Co3Pt4Cu [P4/mmm, #123]
functional: PBEsol
net magnetic moment μ: 0.88 μ_B/atom